Simulation summary

Cu5Ag (space group P4/mmm, No. 123), pressure: 5 GPa by HISS → density of electronic states g(E) within roughly 0.2 eV on either side of the Fermi level 0.215 states/eV per atom
MgBa4S5 (space group R-3m, No. 166) by DSH → theoretical E_g (direct) 4.055 eV
HfSn2S2Se4 (space group P3m1, No. 156) by vdW-DF3-opt2 → mean atomic volume 24.8 A^3/atom
B2NP (space group P3m1), +3% biaxial strain in the (11-20) plane, other dimensions held by HSE06 → theoretical VBM–CBM gap 1.29 eV
VW2Nb2Ta (space group Cmmm, No. 65) by PET-OMAD-S (machine-learned potential) → VRH shear modulus G 49.90 GPa, Young's modulus E in the Hill approximation 138.0 GPa, VRH Poisson's ratio 0.383, polycrystalline longitudinal sound velocity 4.421 km s⁻¹, aggregate shear-wave velocity V_S 1.926 km s⁻¹, Debye temperature from elastic wave velocities 256.1 K
ZnPbF6 (space group R-3) by HSE06 (remark: without LO-TO splitting) → maximum zone-center phonon frequency (no LO-TO splitting) 582 1/cm
pyrite-type MgO2, (001)-plane biaxial strain: -4.5%, cell clamped out of plane by PBEsol (remark: without LO-TO splitting) → maximum zone-center phonon frequency (no LO-TO splitting) 954 1/cm
AlNi4CuP (space group P4/mmm, No. 123) by HISS → theoretical VBM–CBM gap 0.00 eV
Ga2SiSe (space group I-42d, No. 122) by PBEsol → mean atomic volume 23.0 A^3/atom
W2MnCr3 (space group Amm2) by PBEsol → lowest ω_opt(Γ) (< 0 if imaginary) 118.4 1/cm
Fe5Sn (space group P-3m1) by LDA (remark: doubtful: it includes the strain energy of another functional's geometry) → E_form 0.14 eV per atom
Zn2MgSrGe2 (space group P-3m1, No. 164), (0001)-plane biaxial strain: -2.4% by HSE06 → density of electronic states g(E) within roughly 0.2 eV on either side of the Fermi level 0.096 states/eV per atom, E(ε) − E(0) 12.90 meV per atom, ⟨σ_∥⟩ (tension positive) -4.311 GPa
Zn2MgSSe2 (space group I-4m2, No. 119) by mBEEF → electron effective mass 0.20 m_0
SnP2 (space group Pa-3) by PBEsol → E_form -0.04 eV per atom
Al2GaIn3As6 (space group P-4m2, No. 115) by r2SCAN → electron effective mass 0.06 m_0
TlBr2I (space group P63/mmc, No. 194) by PBEsol → electron effective mass 0.75 m_0